Relaxed structures from a DFT study of Cu(hfac)(cod) adsorbed on Al-terminated θ-CuAl2(001) precovered with 15.9 Al per nm²

They can include metastable forms and reference structures, such as a clean host or a free molecule. Learned potentials proposed many of the starting structures, and made any amorphous part.

A slab (Al109C13Cu31F6H13O2), relaxed in rev-vdW-DF2 with the first 60 atoms held:
174
Lattice="13.5152 0 0 0 13.5152 0 0 0 30" pbc="T T F"
Al 2.275 0.068 6
Al 5.474 0.428 6
Al 13.447 2.275 6
Al 3.131 2.635 6
Al 7.681 2.771 6
Al 10.88 3.131 6
Al 5.338 4.978 6
Al 8.537 5.338 6
Al 13.087 5.474 6
Al 2.771 5.834 6
Al 10.744 7.681 6
Al 0.428 8.041 6
Al 4.978 8.177 6
Al 8.177 8.537 6
Al 2.635 10.384 6
Al 5.834 10.744 6
Al 10.384 10.88 6
Al 0.068 11.24 6
Al 8.041 13.087 6
Al 11.24 13.447 6
Cu 0 0 7.218
Cu 9.461 1.352 7.218
Cu 5.406 2.703 7.218
Cu 1.352 4.055 7.218
Cu 10.812 5.406 7.218
Cu 6.758 6.758 7.218
Cu 2.703 8.109 7.218
Cu 12.164 9.461 7.218
Cu 8.109 10.812 7.218
Cu 4.055 12.164 7.218
Al 3.987 0.924 8.435
Al 7.186 1.284 8.435
Al 11.736 1.419 8.435
Al 1.419 1.779 8.435
Al 9.393 3.627 8.435
Al 12.591 3.987 8.435
Al 3.627 4.122 8.435
Al 6.826 4.482 8.435
Al 1.284 6.33 8.435
Al 4.482 6.69 8.435
Al 9.033 6.826 8.435
Al 12.232 7.186 8.435
Al 6.69 9.033 8.435
Al 9.889 9.393 8.435
Al 0.924 9.529 8.435
Al 4.122 9.889 8.435
Al 12.096 11.736 8.435
Al 1.779 12.096 8.435
Al 6.33 12.232 8.435
Al 9.529 12.591 8.435
Cu 0 0 9.653
Cu 9.461 1.352 9.653
Cu 5.406 2.703 9.653
Cu 1.352 4.055 9.653
Cu 10.812 5.406 9.653
Cu 6.758 6.758 9.653
Cu 2.703 8.109 9.653
Cu 12.164 9.461 9.653
Cu 8.109 10.812 9.653
Cu 4.055 12.164 9.653
Al 2.281 0.082 10.789
Al 5.51 0.428 10.785
Al 13.507 2.265 10.846
Al 3.114 2.665 10.835
Al 7.691 2.791 10.802
Al 10.923 3.096 10.78
Al 5.321 4.965 10.833
Al 13.06 5.49 10.778
Al 2.768 5.823 10.829
Al 0.381 8.039 10.763
Al 4.964 8.161 10.836
Al 8.203 8.513 10.837
Al 2.657 10.386 10.817
Al 5.814 10.71 10.802
Al 0.109 11.259 10.758
Al 8.085 13.095 10.822
Al 11.244 13.427 10.805
Al 8.519 5.372 10.861
Al 10.723 7.691 10.853
Al 10.374 10.871 10.864
Cu 0.078 0.042 12.092
Cu 9.537 1.326 12.133
Cu 5.386 2.69 12.145
Cu 10.753 5.429 12.123
Cu 6.712 6.722 12.144
Cu 2.644 8.125 12.124
Cu 12.101 9.463 12.136
Cu 8.121 10.841 12.13
Cu 4.03 12.119 12.147
Cu 1.328 4.068 12.153
Al 3.794 0.962 12.921
Al 0.916 9.743 12.914
Al 6.361 12.413 12.939
Al 9.305 3.625 12.997
Al 12.498 3.87 12.952
Al 0.975 6.45 12.954
Al 6.632 9.039 13.004
Al 12.102 11.816 12.97
Al 4.318 6.636 13.113
Al 11.813 1.263 13.198
Al 7.309 1.376 13.164
Al 6.754 4.459 13.203
Al 3.583 4.114 13.255
Al 11.934 7.27 13.318
Al 9.798 9.371 13.34
Al 4.073 9.845 13.278
Al 1.782 12.268 13.299
Al 9.523 12.606 13.301
Al 8.961 6.802 13.368
Al 1.232 1.837 13.467
Al 1.136 4.408 14.738
Al 2.307 8.137 14.716
Al 7.836 10.913 14.727
Al 5.375 2.454 14.771
Al 10.864 5.144 14.784
Al 6.467 6.769 14.759
Al 12.229 9.65 14.758
Al 4.304 12.174 14.751
Al 9.75 1.333 14.948
Al 6.566 0.026 15.399
Al 3.07 1.019 15.426
Al 12.072 2.822 15.39
Al 8.1 3.291 15.354
Al 1.03 10.656 15.397
Al 11.413 12.526 15.413
Al 0.011 6.806 15.502
Al 5.82 9.313 15.521
Al 0.365 13.389 15.535
Al 8.34 8.425 15.736
Al 3.883 6.295 15.854
Al 11.005 7.564 16.132
Al 3.338 3.619 16.161
Al 8.681 5.853 16.165
Al 10.1 10.287 16.22
Al 6.061 4.632 16.343
Al 3.492 9.996 16.273
Al 8.901 12.742 16.408
Al 0.91 2.327 16.47
Al 2.527 12.367 16.898
O 3.842 6.87 17.559
O 3.857 3.737 17.886
H 13.291 4.899 18.026
C 5.167 4.236 18.234
F 5.913 1.962 18.296
Cu 1.909 3.309 18.508
C 4.5 6.617 18.69
H 1.74 5.938 18.83
H 12.583 1.731 18.986
C 5.889 3.134 18.982
C 0.13 4.589 19.017
C 5.138 5.478 19.047
F 5.078 8.889 19.119
F 7.18 3.478 19.249
H 1.258 0.917 19.402
H 11.687 3.842 19.412
C 1.269 5.193 19.483
C 4.451 7.796 19.641
C 12.7 3.734 19.831
C 0.992 1.871 19.872
C 13.038 2.216 19.865
F 3.163 8.174 19.885
H 5.663 5.48 20.003
F 5.315 2.844 20.196
H 2.97 2.075 20.596
C 1.969 2.517 20.589
H 12.55 1.764 20.748
H 2.928 5.321 20.794
F 5.028 7.545 20.84
H 12.651 4.129 20.855
C 1.86 5.068 20.865
C 1.724 3.675 21.528
H 1.414 5.834 21.528
H 0.735 3.567 21.993
H 2.457 3.621 22.348

A slab (Al109C13Cu31F6H13O2), relaxed in rev-vdW-DF2 with the first 60 atoms held:
174
Lattice="13.5152 0 0 0 13.5152 0 0 0 30" pbc="T T F"
Al 2.275 0.068 6
Al 5.474 0.428 6
Al 13.447 2.275 6
Al 3.131 2.635 6
Al 7.681 2.771 6
Al 10.88 3.131 6
Al 5.338 4.978 6
Al 8.537 5.338 6
Al 13.087 5.474 6
Al 2.771 5.834 6
Al 10.744 7.681 6
Al 0.428 8.041 6
Al 4.978 8.177 6
Al 8.177 8.537 6
Al 2.635 10.384 6
Al 5.834 10.744 6
Al 10.384 10.88 6
Al 0.068 11.24 6
Al 8.041 13.087 6
Al 11.24 13.447 6
Cu 0 0 7.218
Cu 9.461 1.352 7.218
Cu 5.406 2.703 7.218
Cu 1.352 4.055 7.218
Cu 10.812 5.406 7.218
Cu 6.758 6.758 7.218
Cu 2.703 8.109 7.218
Cu 12.164 9.461 7.218
Cu 8.109 10.812 7.218
Cu 4.055 12.164 7.218
Al 3.987 0.924 8.435
Al 7.186 1.284 8.435
Al 11.736 1.419 8.435
Al 1.419 1.779 8.435
Al 9.393 3.627 8.435
Al 12.591 3.987 8.435
Al 3.627 4.122 8.435
Al 6.826 4.482 8.435
Al 1.284 6.33 8.435
Al 4.482 6.69 8.435
Al 9.033 6.826 8.435
Al 12.232 7.186 8.435
Al 6.69 9.033 8.435
Al 9.889 9.393 8.435
Al 0.924 9.529 8.435
Al 4.122 9.889 8.435
Al 12.096 11.736 8.435
Al 1.779 12.096 8.435
Al 6.33 12.232 8.435
Al 9.529 12.591 8.435
Cu 0 0 9.653
Cu 9.461 1.352 9.653
Cu 5.406 2.703 9.653
Cu 1.352 4.055 9.653
Cu 10.812 5.406 9.653
Cu 6.758 6.758 9.653
Cu 2.703 8.109 9.653
Cu 12.164 9.461 9.653
Cu 8.109 10.812 9.653
Cu 4.055 12.164 9.653
Al 7.674 2.755 10.794
Al 10.945 3.098 10.783
Al 5.333 4.965 10.845
Al 8.508 5.307 10.781
Al 13.085 5.479 10.807
Al 2.793 5.814 10.776
Al 10.745 7.666 10.847
Al 0.393 8.022 10.801
Al 4.972 8.207 10.796
Al 8.184 8.528 10.809
Al 2.63 10.405 10.811
Al 5.824 10.741 10.795
Al 10.383 10.911 10.784
Al 0.087 11.243 10.784
Al 8.043 13.111 10.823
Al 11.243 13.434 10.789
Al 2.286 0.091 10.851
Al 5.44 0.462 10.86
Al 0.015 2.252 10.863
Al 3.136 2.63 10.872
Cu 9.507 1.292 12.137
Cu 1.378 4.058 12.12
Cu 10.798 5.409 12.135
Cu 6.705 6.748 12.132
Cu 2.667 8.157 12.11
Cu 12.115 9.409 12.145
Cu 8.104 10.877 12.128
Cu 4.037 12.147 12.142
Cu 0.028 13.505 12.127
Cu 5.411 2.725 12.168
Al 9.272 3.617 12.924
Al 11.777 1.442 13.048
Al 12.592 3.952 13.03
Al 1.236 6.375 13.038
Al 4.34 6.603 12.972
Al 6.669 9.058 13.04
Al 9.806 9.376 13.047
Al 0.895 9.664 12.953
Al 11.989 11.754 12.956
Al 6.357 12.407 12.964
Al 8.992 6.787 13.098
Al 7.301 1.366 13.165
Al 4.126 9.847 13.178
Al 3.914 0.939 13.26
Al 1.42 1.805 13.296
Al 3.591 4.037 13.312
Al 6.781 4.556 13.271
Al 12.178 7.148 13.261
Al 1.823 12.18 13.273
Al 9.454 12.595 13.384
Al 4.324 12.102 14.746
Al 5.564 2.627 14.776
Al 1.208 4.205 14.791
Al 10.737 5.01 14.776
Al 6.382 6.877 14.833
Al 2.468 8.301 14.838
Al 11.98 9.546 14.831
Al 7.761 10.912 14.841
Al 13.434 13.504 14.781
Al 9.793 1.401 14.941
Al 8.655 8.359 15.217
Al 6.582 0.067 15.431
Al 12.222 2.733 15.425
Al 8.244 3.478 15.372
Al 3.603 5.942 15.436
Al 0.823 10.655 15.367
Al 0.351 6.667 15.537
Al 5.598 9.394 15.491
Al 11.316 12.183 15.48
Al 11.297 7.271 16.095
Al 1.172 1.888 16.189
Al 3.434 3.44 16.242
Al 2.123 12.782 16.239
Al 4.204 0.866 16.287
Al 8.624 5.951 16.326
Al 6.05 4.75 16.397
Al 8.895 12.826 16.416
Al 3.313 10.274 16.514
Al 9.839 10.253 16.576
H 12.917 10.741 17.733
H 0.44 8.629 17.833
O 10.896 7.087 17.868
C 9.597 6.552 18.167
F 10.543 4.37 18.346
O 9.739 9.651 18.313
F 7.105 10.581 18.596
Cu 11.586 8.834 18.711
C 13.019 10.3 18.736
C 8.67 7.507 18.8
C 8.729 8.858 18.809
C 0.122 9.056 18.794
C 9.782 5.288 18.994
F 8.583 4.704 19.274
H 7.794 7.064 19.278
C 7.648 9.68 19.465
H 11.908 11.907 19.561
H 1.497 7.711 19.718
C 12.762 11.273 19.856
H 0.112 11.958 19.943
C 0.693 8.394 20.032
F 6.633 8.931 19.952
F 10.396 5.491 20.202
H 13.044 6.594 20.356
F 8.142 10.415 20.505
H 1.17 9.153 20.667
C 13.174 7.574 20.844
H 10.977 7.476 21.034
C 11.803 8.189 20.984
C 11.493 9.498 21.148
C 12.471 10.636 21.235
H 10.435 9.756 21.253
H 13.405 10.303 21.704
H 0.076 7.357 21.845
H 12.054 11.417 21.888

A slab (Al109C13Cu31F6H13O2), relaxed in rev-vdW-DF2 with the first 60 atoms held:
174
Lattice="13.5152 0 0 0 13.5152 0 0 0 30" pbc="T T F"
Al 2.275 0.068 6
Al 5.474 0.428 6
Al 13.447 2.275 6
Al 3.131 2.635 6
Al 7.681 2.771 6
Al 10.88 3.131 6
Al 5.338 4.978 6
Al 8.537 5.338 6
Al 13.087 5.474 6
Al 2.771 5.834 6
Al 10.744 7.681 6
Al 0.428 8.041 6
Al 4.978 8.177 6
Al 8.177 8.537 6
Al 2.635 10.384 6
Al 5.834 10.744 6
Al 10.384 10.88 6
Al 0.068 11.24 6
Al 8.041 13.087 6
Al 11.24 13.447 6
Cu 0 0 7.218
Cu 9.461 1.352 7.218
Cu 5.406 2.703 7.218
Cu 1.352 4.055 7.218
Cu 10.812 5.406 7.218
Cu 6.758 6.758 7.218
Cu 2.703 8.109 7.218
Cu 12.164 9.461 7.218
Cu 8.109 10.812 7.218
Cu 4.055 12.164 7.218
Al 3.987 0.924 8.435
Al 7.186 1.284 8.435
Al 11.736 1.419 8.435
Al 1.419 1.779 8.435
Al 9.393 3.627 8.435
Al 12.591 3.987 8.435
Al 3.627 4.122 8.435
Al 6.826 4.482 8.435
Al 1.284 6.33 8.435
Al 4.482 6.69 8.435
Al 9.033 6.826 8.435
Al 12.232 7.186 8.435
Al 6.69 9.033 8.435
Al 9.889 9.393 8.435
Al 0.924 9.529 8.435
Al 4.122 9.889 8.435
Al 12.096 11.736 8.435
Al 1.779 12.096 8.435
Al 6.33 12.232 8.435
Al 9.529 12.591 8.435
Cu 0 0 9.653
Cu 9.461 1.352 9.653
Cu 5.406 2.703 9.653
Cu 1.352 4.055 9.653
Cu 10.812 5.406 9.653
Cu 6.758 6.758 9.653
Cu 2.703 8.109 9.653
Cu 12.164 9.461 9.653
Cu 8.109 10.812 9.653
Cu 4.055 12.164 9.653
Al 2.278 0.097 10.846
Al 7.682 2.752 10.815
Al 10.93 3.11 10.805
Al 8.511 5.292 10.787
Al 13.082 5.469 10.814
Al 2.79 5.807 10.776
Al 0.395 8.017 10.798
Al 4.972 8.195 10.788
Al 8.201 8.515 10.79
Al 2.618 10.413 10.784
Al 5.826 10.741 10.782
Al 10.381 10.913 10.773
Al 0.087 11.25 10.785
Al 8.04 13.108 10.82
Al 11.238 13.454 10.79
Al 5.441 0.457 10.873
Al 13.508 2.264 10.875
Al 3.129 2.631 10.871
Al 5.333 4.953 10.853
Al 10.76 7.657 10.858
Cu 0.011 0.009 12.131
Cu 9.497 1.295 12.139
Cu 1.355 4.049 12.125
Cu 10.799 5.424 12.143
Cu 6.69 6.731 12.131
Cu 2.675 8.157 12.097
Cu 12.124 9.413 12.139
Cu 8.111 10.857 12.116
Cu 4.037 12.17 12.133
Cu 5.42 2.71 12.175
Al 11.956 11.786 12.921
Al 9.308 3.619 12.981
Al 1.227 6.382 13.017
Al 4.322 6.577 12.978
Al 6.676 9.038 13.008
Al 9.799 9.352 13.037
Al 0.918 9.672 12.955
Al 6.368 12.353 12.984
Al 11.744 1.469 13.086
Al 12.552 3.999 13.087
Al 8.972 6.764 13.069
Al 4.151 9.869 13.07
Al 7.309 1.325 13.171
Al 3.897 0.932 13.282
Al 1.413 1.801 13.312
Al 3.582 4 13.311
Al 6.777 4.544 13.303
Al 12.184 7.154 13.318
Al 1.819 12.19 13.257
Al 9.43 12.579 13.381
Al 12.056 9.619 14.71
Al 4.318 12.08 14.742
Al 5.573 2.559 14.77
Al 1.193 4.191 14.779
Al 6.362 6.896 14.826
Al 2.578 8.352 14.809
Al 7.843 10.773 14.83
Al 13.417 13.499 14.77
Al 10.656 5.157 14.91
Al 9.749 1.302 15.04
Al 8.78 8.21 15.24
Al 8.253 3.45 15.414
Al 3.485 5.886 15.423
Al 5.498 9.426 15.367
Al 0.89 10.662 15.389
Al 6.658 13.494 15.443
Al 12.114 2.796 15.462
Al 11.3 12.174 15.452
Al 0.537 6.681 15.564
Al 11.561 7.414 16.124
Al 1.056 1.912 16.219
Al 3.402 3.334 16.194
Al 2.121 12.848 16.224
Al 5.928 4.716 16.313
Al 4.301 0.796 16.351
Al 8.403 5.88 16.474
Al 8.91 12.613 16.531
Al 10.007 10.08 16.609
Al 3.315 10.311 16.595
H 5.955 8.059 17.817
H 6.791 10.242 17.834
C 11.29 8.096 18.133
O 10.199 9.054 18.141
F 12.746 10.001 18.128
O 8.812 6.358 18.208
Cu 8.338 8.356 18.506
F 9.683 3.7 18.654
F 0.1 8.077 18.715
C 9.978 6.043 18.85
C 6.337 8.414 18.788
C 12.479 8.82 18.751
C 6.833 9.717 18.799
C 11.077 6.821 18.864
H 11.942 6.433 19.404
C 9.924 4.709 19.545
H 6.104 6.497 19.673
H 7.011 11.657 19.658
C 5.912 7.55 19.947
C 7.049 10.611 20.004
H 4.812 7.633 20.051
F 12.269 9.136 20.066
H 9.187 10.898 20.137
F 11.069 4.405 20.195
F 8.91 4.651 20.456
C 8.396 10.411 20.734
H 6.208 10.493 20.703
H 9.92 8.847 20.983
C 8.836 8.991 20.977
C 8.076 7.905 21.222
C 6.576 7.852 21.307
H 8.595 6.954 21.37
H 6.175 8.784 21.725
H 8.369 10.961 21.692
H 6.287 7.052 22.005

A slab (Al109C13Cu31F6H13O2), relaxed in rev-vdW-DF2 with the first 60 atoms held:
174
Lattice="13.5152 0 0 0 13.5152 0 0 0 30" pbc="T T F"
Al 2.275 0.068 6
Al 5.474 0.428 6
Al 13.447 2.275 6
Al 3.131 2.635 6
Al 7.681 2.771 6
Al 10.88 3.131 6
Al 5.338 4.978 6
Al 8.537 5.338 6
Al 13.087 5.474 6
Al 2.771 5.834 6
Al 10.744 7.681 6
Al 0.428 8.041 6
Al 4.978 8.177 6
Al 8.177 8.537 6
Al 2.635 10.384 6
Al 5.834 10.744 6
Al 10.384 10.88 6
Al 0.068 11.24 6
Al 8.041 13.087 6
Al 11.24 13.447 6
Cu 0 0 7.218
Cu 9.461 1.352 7.218
Cu 5.406 2.703 7.218
Cu 1.352 4.055 7.218
Cu 10.812 5.406 7.218
Cu 6.758 6.758 7.218
Cu 2.703 8.109 7.218
Cu 12.164 9.461 7.218
Cu 8.109 10.812 7.218
Cu 4.055 12.164 7.218
Al 3.987 0.924 8.435
Al 7.186 1.284 8.435
Al 11.736 1.419 8.435
Al 1.419 1.779 8.435
Al 9.393 3.627 8.435
Al 12.591 3.987 8.435
Al 3.627 4.122 8.435
Al 6.826 4.482 8.435
Al 1.284 6.33 8.435
Al 4.482 6.69 8.435
Al 9.033 6.826 8.435
Al 12.232 7.186 8.435
Al 6.69 9.033 8.435
Al 9.889 9.393 8.435
Al 0.924 9.529 8.435
Al 4.122 9.889 8.435
Al 12.096 11.736 8.435
Al 1.779 12.096 8.435
Al 6.33 12.232 8.435
Al 9.529 12.591 8.435
Cu 0 0 9.653
Cu 9.461 1.352 9.653
Cu 5.406 2.703 9.653
Cu 1.352 4.055 9.653
Cu 10.812 5.406 9.653
Cu 6.758 6.758 9.653
Cu 2.703 8.109 9.653
Cu 12.164 9.461 9.653
Cu 8.109 10.812 9.653
Cu 4.055 12.164 9.653
Al 5.456 0.457 10.839
Al 13.505 2.254 10.849
Al 3.116 2.596 10.801
Al 7.707 2.801 10.799
Al 10.916 3.105 10.796
Al 5.326 4.973 10.809
Al 13.061 5.5 10.771
Al 2.756 5.84 10.797
Al 0.39 8.057 10.785
Al 4.985 8.222 10.786
Al 5.843 10.744 10.825
Al 10.37 10.854 10.847
Al 0.121 11.235 10.781
Al 8.073 13.108 10.808
Al 11.24 13.413 10.79
Al 2.3 0.062 10.864
Al 8.544 5.373 10.864
Al 10.719 7.679 10.855
Al 8.204 8.522 10.853
Al 2.668 10.395 10.861
Cu 0.077 0.023 12.135
Cu 9.502 1.315 12.112
Cu 5.393 2.708 12.125
Cu 1.326 4.097 12.089
Cu 10.771 5.387 12.127
Cu 6.723 6.749 12.128
Cu 2.63 8.136 12.134
Cu 12.111 9.433 12.13
Cu 8.149 10.86 12.156
Cu 4.109 12.146 12.163
Al 12.042 11.784 12.937
Al 6.462 12.492 12.924
Al 12.576 3.922 13.006
Al 3.57 4.111 13.041
Al 1.005 6.433 12.98
Al 4.36 6.671 12.976
Al 0.918 9.683 13.043
Al 11.758 1.399 13.092
Al 9.432 3.56 13.135
Al 6.923 4.463 13.097
Al 6.683 9.048 13.08
Al 7.302 1.491 13.198
Al 1.508 1.865 13.239
Al 3.981 0.915 13.314
Al 11.948 7.206 13.3
Al 9.769 9.342 13.317
Al 4.073 9.826 13.268
Al 1.881 12.18 13.274
Al 8.987 6.757 13.362
Al 9.504 12.658 13.396
Al 1.273 4.309 14.742
Al 6.395 6.759 14.721
Al 12.148 9.515 14.726
Al 0.023 0.102 14.791
Al 5.309 2.869 14.751
Al 2.494 7.952 14.804
Al 7.78 10.949 14.808
Al 4.586 12.075 14.773
Al 10.987 5.071 14.883
Al 9.908 1.361 15.146
Al 3.801 5.524 15.3
Al 6.827 0.112 15.424
Al 7.986 3.17 15.396
Al 12.356 2.714 15.451
Al 0.018 6.733 15.517
Al 0.686 10.892 15.475
Al 11.468 12.216 15.455
Al 5.691 9.342 15.61
Al 8.235 8.405 15.673
Al 8.68 5.81 16.01
Al 2.315 12.855 16.003
Al 1.463 1.979 16.102
Al 10.971 7.49 16.136
Al 3.248 10.166 16.102
Al 4.396 0.899 16.232
Al 10.052 10.136 16.308
Al 6.154 4.798 16.505
Al 9.054 12.687 16.51
Al 3.134 3.685 17.282
O 2.469 5.016 18.298
H 4.681 11.663 18.345
O 4.591 3.381 18.358
F 1.923 7.732 18.422
C 5.456 4.529 18.46
Cu 4.732 1.359 18.625
H 6.583 13.073 18.568
H 2.146 0.216 18.765
C 3.354 5.871 18.832
F 7.391 3.207 18.938
C 4.702 5.734 18.912
H 5.282 6.559 19.327
C 5.797 13.175 19.327
C 6.611 4.232 19.394
C 2.678 7.112 19.375
C 4.813 12.035 19.376
F 7.419 5.315 19.528
C 2.873 0.199 19.586
H 2.718 11.588 19.622
F 3.554 8.039 19.844
H 2.471 2.233 19.925
H 5.254 11.191 19.941
C 3.42 12.362 19.972
H 6.862 1.274 20.177
C 3.071 1.373 20.247
C 5.978 0.64 20.279
F 1.834 6.806 20.395
F 6.224 3.874 20.656
H 3.447 12.277 21.067
C 3.915 1.611 21.471
H 4.188 2.677 21.485
C 5.206 0.763 21.574
H 4.972 13.276 21.96
H 5.858 1.237 22.323
H 3.3 1.445 22.376

A slab (Al109Cu30), relaxed in rev-vdW-DF2 with the first 60 atoms held:
139
Lattice="13.5152 0 0 0 13.5152 0 0 0 30" pbc="T T F"
Al 2.275 0.068 6
Al 5.474 0.428 6
Al 13.447 2.275 6
Al 3.131 2.635 6
Al 7.681 2.771 6
Al 10.88 3.131 6
Al 5.338 4.978 6
Al 8.537 5.338 6
Al 13.087 5.474 6
Al 2.771 5.834 6
Al 10.744 7.681 6
Al 0.428 8.041 6
Al 4.978 8.177 6
Al 8.177 8.537 6
Al 2.635 10.384 6
Al 5.834 10.744 6
Al 10.384 10.88 6
Al 0.068 11.24 6
Al 8.041 13.087 6
Al 11.24 13.447 6
Cu 0 0 7.218
Cu 9.461 1.352 7.218
Cu 5.406 2.703 7.218
Cu 1.352 4.055 7.218
Cu 10.812 5.406 7.218
Cu 6.758 6.758 7.218
Cu 2.703 8.109 7.218
Cu 12.164 9.461 7.218
Cu 8.109 10.812 7.218
Cu 4.055 12.164 7.218
Al 3.987 0.924 8.435
Al 7.186 1.284 8.435
Al 11.736 1.419 8.435
Al 1.419 1.779 8.435
Al 9.393 3.627 8.435
Al 12.591 3.987 8.435
Al 3.627 4.122 8.435
Al 6.826 4.482 8.435
Al 1.284 6.33 8.435
Al 4.482 6.69 8.435
Al 9.033 6.826 8.435
Al 12.232 7.186 8.435
Al 6.69 9.033 8.435
Al 9.889 9.393 8.435
Al 0.924 9.529 8.435
Al 4.122 9.889 8.435
Al 12.096 11.736 8.435
Al 1.779 12.096 8.435
Al 6.33 12.232 8.435
Al 9.529 12.591 8.435
Cu 0 0 9.653
Cu 9.461 1.352 9.653
Cu 5.406 2.703 9.653
Cu 1.352 4.055 9.653
Cu 10.812 5.406 9.653
Cu 6.758 6.758 9.653
Cu 2.703 8.109 9.653
Cu 12.164 9.461 9.653
Cu 8.109 10.812 9.653
Cu 4.055 12.164 9.653
Al 2.284 0.09 10.794
Al 5.512 0.429 10.779
Al 3.117 2.655 10.84
Al 7.69 2.787 10.808
Al 10.914 3.1 10.787
Al 5.321 4.954 10.826
Al 13.063 5.484 10.796
Al 2.757 5.817 10.797
Al 0.381 8.024 10.772
Al 4.975 8.193 10.801
Al 8.206 8.513 10.829
Al 2.651 10.38 10.818
Al 5.827 10.721 10.802
Al 0.106 11.25 10.767
Al 8.081 13.096 10.829
Al 11.245 13.426 10.809
Al 13.498 2.263 10.862
Al 8.522 5.352 10.855
Al 10.72 7.683 10.862
Al 10.372 10.868 10.854
Cu 0.081 0.036 12.13
Cu 9.52 1.313 12.131
Cu 10.764 5.421 12.115
Cu 6.721 6.698 12.138
Cu 2.647 8.125 12.119
Cu 12.098 9.451 12.132
Cu 8.118 10.84 12.134
Cu 4.046 12.093 12.143
Cu 5.386 2.705 12.15
Cu 1.335 4.066 12.156
Al 3.844 0.937 12.925
Al 4.333 6.578 12.936
Al 0.898 9.667 12.935
Al 6.355 12.417 12.947
Al 9.314 3.612 13.009
Al 12.501 3.878 12.98
Al 1.052 6.43 13.009
Al 6.651 9.014 13.012
Al 12.088 11.8 12.969
Al 11.792 1.291 13.195
Al 7.294 1.383 13.182
Al 1.806 12.17 13.221
Al 3.56 4.031 13.334
Al 6.766 4.446 13.26
Al 8.958 6.788 13.343
Al 11.979 7.237 13.298
Al 9.792 9.363 13.315
Al 4.086 9.807 13.271
Al 9.52 12.596 13.295
Al 1.302 1.861 13.437
Al 7.809 10.91 14.726
Al 5.401 2.474 14.842
Al 1.1 4.377 14.788
Al 10.821 5.14 14.791
Al 6.356 6.758 14.758
Al 2.326 8.169 14.821
Al 12.184 9.629 14.758
Al 4.276 12.13 14.76
Al 9.715 1.334 14.952
Al 0.256 13.433 15.177
Al 6.517 0.022 15.415
Al 3.124 1.008 15.424
Al 12.017 2.827 15.426
Al 8.097 3.324 15.404
Al 3.678 5.976 15.41
Al 0.981 10.671 15.373
Al 11.352 12.471 15.407
Al 13.504 6.798 15.534
Al 5.749 9.323 15.51
Al 8.284 8.406 15.62
Al 10.946 7.547 16.109
Al 8.61 5.857 16.174
Al 10.045 10.248 16.236
Al 3.313 3.529 16.282
Al 0.892 2.23 16.412
Al 5.972 4.66 16.411
Al 3.445 10.05 16.38
Al 8.865 12.731 16.414
Al 2.365 12.438 16.821
